{"formula": "bare Mo(110) versus amorphous Si₃N₄ with 4.3 NH₂ and 4.3 NH per nm²", "case": "initial uptake of MoCl5 after the inhibitor benzotriazole (100 Pa; a layer with a one-molecule gap in each cell wherever it stays), 10 Pa precursor partial pressure", "xc": "transition-state theory on rev-vdW-DF2//r2SCAN+rVV10 (no better than guessing on published processes)", "remark": "this method missed its lab check on sticking probabilities; first steps on ideal surfaces, not a film's selectivity; one patch of a glass that a learned potential made; the slab has a lower form; this approach missed its lab check on selectivity; uptake on Mo(110) may be too high; uptake on Si3N4 is rough", "log10 of the uptake rate on Mo(110) over that on Si3N4 (250 °C)": 1.5, "log10 of the uptake rate on Mo(110) over that on Si3N4 (400 °C)": 2.2, "log10 of the uptake rate on Mo(110) over that on Si3N4 (550 °C)": 2.8}